Computed values

| crystal | case | method | remark | result |
|---|---|---|---|---|
| V_O filled by one H in low-density amorphous InGaZnO₄ (mass density 4.75 g/cm³) | - | DD-PBE0 | a learned potential made the glass; not checked against measurements; some of its traps are shallow in r2SCAN, and may ionise in a larger cell | standard deviation of the (+1/-1) charge transition level over sites 0.28 eV; standard deviation of the (+1/-1) charge transition level over sites, after any downhill hop in each charge state 0.26 eV |
| a-SiO₂ with an OH site density of 4.1 sites/nm² | MoOCl4 adsorbed on a full inhibitor layer of (dimethylamino)trimethylsilane (bound by SiMe3(NMe2) + H* → SiC3H9* + C2H7N; 2.8 per nm²), less one molecule per cell,, 1.45 nm² cell | transition-state theory on optB88-vdW//r2SCAN+rVV10 | not checked against measurements; one patch of a glass that a learned potential made; the slab has a lower form; with estimated vibrations | Arrhenius activation energy of molecular desorption at 400 °C 0.67 eV; log10 k_des (k_des in s⁻¹) for desorption of the intact molecule at 250 °C 10.1; log10 k_des (k_des in s⁻¹) for desorption of the intact molecule at 400 °C 11.6; log10 k_des (k_des in s⁻¹) for desorption of the intact molecule at 550 °C 12.5 |